Relaxed structures from a DFT study of the reaction O-AlMe2* + H2O2 → O-AlMe(OOH)* + CH4 (co-reactant's ligand exchange; following O-H* + AlMe3 → O-AlMe2* + CH4; the grafted Al is bonded to one O and one OH of the surface) on α-cristobalite SiO2(101) with 4.9 single silanols per nm²

They can include metastable forms, forms that only their symmetry keeps from distorting, and reference structures, such as a clean host or a free molecule. Many lattices were held, and may come from another functional. Learned potentials proposed many of the starting structures, and made any amorphous part.

A slab (1 Al, 1 C, 19 H, 66 O and 32 Si atoms), relaxed in r2SCAN+rVV10 with the first 40 atoms held:
119
Lattice="12.8567 0 0 -2.0524 12.6918 0 0 0 25" pbc="T T F"
H 7.08 2.814 6
H 3.353 5.987 6
H -0.375 9.16 6
H 8.755 12.333 6
H 1.73 0.184 6.474
H 10.859 3.357 6.474
H 7.132 6.53 6.474
H 3.405 9.703 6.474
O 5.86 1.102 7.332
O 2.133 4.275 7.332
O 11.262 7.448 7.332
O 7.535 10.621 7.332
Si 6.589 2.542 7.355
Si 2.862 5.715 7.355
Si -0.866 8.888 7.355
Si 8.264 12.061 7.355
Si 2.254 0.295 7.843
O 9.267 0.518 7.774
Si 11.383 3.467 7.843
O 5.539 3.691 7.774
Si 7.656 6.64 7.843
O 1.812 6.864 7.774
Si 3.929 9.813 7.843
O 10.941 10.037 7.774
O 0 2.816 7.898
O 9.129 5.989 7.898
O 5.402 9.162 7.898
O 1.675 12.335 7.898
Si 5.232 0.017 8.345
O 2.383 1.84 8.29
Si 1.505 3.19 8.345
O 11.512 5.013 8.29
Si 10.634 6.363 8.345
O 7.785 8.186 8.29
Si 6.907 9.536 8.345
O 4.058 11.358 8.29
O 7.806 2.577 8.414
O 4.078 5.75 8.414
O 0.351 8.923 8.414
O 9.481 12.096 8.414
Si 5.378 4.889 8.846
Si 9.106 1.72 8.854
O 10.407 2.677 8.864
O 6.676 5.852 8.866
Si 1.654 8.063 8.855
O 2.954 9.023 8.864
Si 10.783 11.238 8.857
O -0.775 12.197 8.864
O 5.219 0.7 9.804
O 1.514 3.853 9.814
O 10.658 7.017 9.818
O 6.885 10.182 9.829
O 5.195 4.264 10.324
O 1.507 7.461 10.35
O 8.927 1.147 10.356
O 10.608 10.664 10.359
Si 4.536 0.497 11.249
O 0.038 2.23 11.248
O 9.136 5.419 11.236
O 1.709 11.771 11.246
Si 0.824 3.646 11.252
Si 9.957 6.815 11.251
O 5.391 8.63 11.337
Si 6.223 10.023 11.288
O 8.961 8.054 11.546
O 3.525 1.713 11.591
O -0.188 4.869 11.56
O 5.245 11.258 11.63
Si 5.66 4.532 11.85
Si 9.397 1.411 11.887
Si 1.925 7.743 11.894
Si 11.084 10.907 11.894
O 5.78 6.124 12.096
O 10.856 0.794 12.174
O 9.528 2.99 12.199
O 7.126 3.94 12.159
O 2.053 9.317 12.174
O -0.306 10.311 12.178
O -1.68 12.483 12.23
O 5.729 0.579 12.341
O 3.387 7.135 12.258
Si 12.409 1.17 12.386
O 1.982 3.697 12.38
Si 8.672 4.347 12.368
O 11.1 6.829 12.397
Si 4.95 7.47 12.374
O 7.407 10.023 12.393
Si 1.252 10.709 12.404
Si 3.302 2.835 12.744
Si -0.42 5.974 12.728
Si 8.732 9.155 12.713
O 4.591 3.815 12.828
O 0.84 6.983 12.825
O 10.012 10.131 12.84
Si 4.981 12.405 12.754
O 8.325 0.68 12.857
O -0.188 1.837 13.849
O 8.915 5.005 13.838
O 1.615 11.336 13.82
O 5.374 7.946 13.902
O -0.769 5.235 14.137
H 6.341 7.922 14.053
O 8.336 8.386 14.105
H 0.726 1.8 14.17
O 2.914 2.174 14.174
H 9.826 4.961 14.166
O 4.585 11.742 14.174
H -0.33 4.399 14.333
H 8.845 7.602 14.344
H 3.523 1.595 14.649
H 4.914 8.995 14.943
H 5.013 10.656 14.885
Al 2.922 11.586 14.933
O 4.815 9.811 15.544
O 3.353 9.954 15.637
H 5.066 1.322 15.852
C 4.668 0.355 16.189
H 3.62 0.498 16.476
H 5.207 0.148 17.122

A slab (1 Al, 1 C, 19 H, 66 O and 32 Si atoms), relaxed in r2SCAN+rVV10 with the first 40 atoms held:
119
Lattice="12.8567 0 0 -2.0524 12.6918 0 0 0 25" pbc="T T F"
H 7.08 2.814 6
H 3.353 5.987 6
H -0.375 9.16 6
H 8.755 12.333 6
H 1.73 0.184 6.474
H 10.859 3.357 6.474
H 7.132 6.53 6.474
H 3.405 9.703 6.474
O 5.86 1.102 7.332
O 2.133 4.275 7.332
O 11.262 7.448 7.332
O 7.535 10.621 7.332
Si 6.589 2.542 7.355
Si 2.862 5.715 7.355
Si -0.866 8.888 7.355
Si 8.264 12.061 7.355
Si 2.254 0.294 7.843
O 9.266 0.518 7.774
Si 11.383 3.467 7.843
O 5.539 3.691 7.774
Si 7.656 6.64 7.843
O 1.812 6.864 7.774
Si 3.929 9.813 7.843
O 10.942 10.037 7.774
O 0 2.816 7.898
O 9.129 5.989 7.898
O 5.402 9.162 7.898
O 1.675 12.335 7.898
Si 5.232 0.017 8.345
O 2.383 1.84 8.29
Si 1.505 3.19 8.345
O 11.512 5.013 8.29
Si 10.634 6.363 8.345
O 7.785 8.186 8.29
Si 6.907 9.536 8.345
O 4.058 11.358 8.29
O 7.806 2.577 8.414
O 4.078 5.75 8.414
O 0.351 8.923 8.414
O 9.48 12.096 8.414
Si 1.643 8.063 8.844
Si 9.108 1.722 8.851
O 10.41 2.676 8.867
Si 5.378 4.893 8.856
O 6.68 5.85 8.866
O 2.954 9.013 8.87
Si 10.787 11.237 8.857
O -0.774 12.2 8.864
O 5.238 0.67 9.821
O 1.545 3.846 9.816
O 10.661 7.019 9.817
O 6.904 10.139 9.85
O 1.367 7.451 10.309
O 8.935 1.152 10.357
O 5.197 4.323 10.358
O 10.646 10.659 10.36
O 0.126 2.144 11.21
O 9.214 5.354 11.222
Si 4.586 0.402 11.268
Si 0.88 3.577 11.254
Si 10.005 6.769 11.264
Si 6.306 9.901 11.33
O 1.819 11.647 11.258
O 5.487 8.509 11.369
O -0.166 4.756 11.596
O 8.992 7.971 11.622
O 3.554 1.58 11.654
O 5.3 11.128 11.693
Si 1.924 7.615 11.814
Si 9.46 1.388 11.873
Si 5.686 4.516 11.893
O 3.391 6.947 11.902
Si -1.708 10.864 11.893
O 10.919 0.757 12.118
O 7.165 3.909 12.114
O 2.112 9.17 12.197
O -0.237 10.254 12.156
O 9.564 2.951 12.251
O 5.787 6.073 12.313
O -1.604 12.435 12.261
O 5.795 0.479 12.355
Si 12.472 1.117 12.363
O 2.041 3.609 12.38
Si 8.704 4.316 12.363
O 11.175 6.769 12.379
Si 4.867 7.399 12.384
O 7.489 9.944 12.429
Si 1.332 10.579 12.399
Si -0.382 5.882 12.744
Si 5.076 12.35 12.713
O 8.41 0.613 12.842
Si 3.35 2.745 12.769
O 4.653 3.698 12.835
O 0.912 6.853 12.823
Si 8.825 9.089 12.792
O 10.082 10.104 12.836
O -0.167 1.821 13.818
O 8.895 5.007 13.826
O 1.729 11.174 13.827
O 4.866 7.952 13.904
H 0.731 1.766 14.177
O 2.959 2.113 14.216
H 9.8 5.022 14.171
O -0.746 5.165 14.159
O 8.655 8.399 14.243
H 4.105 8.482 14.239
O 4.684 11.759 14.214
H -0.388 4.284 14.316
H 8.533 7.443 14.275
H 3.561 1.519 14.677
H 5.236 11.081 14.72
Al 2.988 11.335 14.994
O 3.613 9.693 15.41
H 5.416 9.08 15.459
O 5.019 9.897 15.822
H 5.066 0.987 16.052
C 2.675 12.679 16.356
H 3.676 0.064 16.651
H 3.239 12.453 17.267

A slab (1 Al, 1 C, 19 H, 66 O and 32 Si atoms), relaxed in r2SCAN+rVV10 with the first 40 atoms held:
119
Lattice="12.8567 0 0 -2.0524 12.6918 0 0 0 25" pbc="T T F"
H 7.08 2.814 6
H 3.353 5.987 6
H -0.375 9.16 6
H 8.755 12.333 6
H 1.73 0.184 6.474
H 10.859 3.357 6.474
H 7.132 6.53 6.474
H 3.405 9.703 6.474
O 5.86 1.102 7.332
O 2.133 4.275 7.332
O 11.262 7.448 7.332
O 7.535 10.621 7.332
Si 6.589 2.542 7.355
Si 2.862 5.715 7.355
Si -0.866 8.888 7.355
Si 8.264 12.061 7.355
Si 2.254 0.294 7.843
O 9.266 0.518 7.774
Si 11.383 3.467 7.843
O 5.539 3.691 7.774
Si 7.656 6.64 7.843
O 1.812 6.864 7.774
Si 3.929 9.813 7.843
O 10.942 10.037 7.774
O 0 2.816 7.898
O 9.129 5.989 7.898
O 5.402 9.162 7.898
O 1.675 12.335 7.898
Si 5.232 0.017 8.345
O 2.383 1.84 8.29
Si 1.505 3.19 8.345
O 11.512 5.013 8.29
Si 10.634 6.363 8.345
O 7.785 8.186 8.29
Si 6.907 9.536 8.345
O 4.058 11.358 8.29
O 7.806 2.577 8.414
O 4.078 5.75 8.414
O 0.351 8.923 8.414
O 9.48 12.096 8.414
Si 9.11 1.721 8.849
Si 1.646 8.064 8.845
O 10.409 2.68 8.863
Si 5.38 4.894 8.853
O 6.68 5.851 8.865
O 2.953 9.015 8.87
Si 10.776 11.237 8.852
O -0.772 12.189 8.867
O 1.543 3.836 9.822
O 10.678 7.02 9.815
O 6.905 10.169 9.833
O 5.255 0.605 9.853
O 8.946 1.151 10.347
O 1.415 7.451 10.323
O 10.54 10.665 10.342
O 5.2 4.337 10.36
O 0.15 2.114 11.225
O 9.201 5.354 11.19
Si 9.998 6.762 11.247
Si 4.627 0.388 11.326
Si 0.886 3.556 11.263
O 5.454 8.554 11.303
Si 6.268 9.963 11.3
O 1.748 11.688 11.357
O 3.635 1.631 11.637
O -0.164 4.736 11.604
O 8.981 7.964 11.586
O 5.281 11.181 11.667
Si 1.907 7.643 11.846
Si 9.442 1.39 11.871
Si 5.693 4.553 11.889
Si 11.067 10.829 11.865
O 3.382 7.011 12.042
O -0.325 10.169 12
O 10.909 0.762 12.119
O 7.164 3.942 12.13
O 9.574 2.964 12.222
O 2.053 9.201 12.234
Si 8.715 4.322 12.348
O 5.799 6.124 12.274
Si 4.897 7.457 12.347
O -1.64 12.386 12.276
Si 12.463 1.091 12.37
O 2.047 3.603 12.39
O 11.154 6.749 12.38
O 7.447 9.938 12.403
Si 1.192 10.573 12.393
O 5.773 0.399 12.467
Si -0.397 5.867 12.74
O 8.379 0.664 12.825
Si 3.384 2.771 12.757
O 4.645 3.779 12.847
O 0.882 6.861 12.828
Si 8.759 9.064 12.758
O 10.038 10.054 12.844
Si 5.099 12.304 12.839
O -0.158 1.79 13.826
O 8.944 5.029 13.801
O 4.912 8.1 13.865
O 1.334 11.07 13.908
H 0.748 1.747 14.165
O 3.034 2.1 14.202
H 9.846 4.976 14.152
O -0.751 5.153 14.161
H 8.696 7.392 14.248
O 8.438 8.319 14.166
H 5.766 8.371 14.229
H -0.407 4.263 14.307
O 5.098 11.692 14.315
H 3.636 1.423 14.524
H 3.593 8.659 14.737
H 4.418 11.123 14.729
O 2.905 8.924 15.411
Al 1.644 10.323 15.42
O 3.379 10.301 15.845
H -0.664 9.742 16.285
C 0.237 10.182 16.723
H -0.053 11.164 17.111
H 0.533 9.567 17.577
